Q: What does the study of doping limits (r2SCAN, against HSE06's band edges) give for rhombohedral RbErS2 (R-3m)?
A: The EF − EV at the p-type doping limit is -0.20 eV and the n-type dopability limit below the conduction-band minimum (CBM) is -0.60 eV.

Task: estimate the the study of doping limits (r2SCAN, against HSE06's band edges) result for orthorhombic BaHgSe2 (Cmc21).
Answer: EF − EV at the p-type doping limit 0.36 eV, n-type dopability limit below the conduction-band minimum (CBM) 0.55 eV and lower of the n-type and p-type doping limits 0.36 eV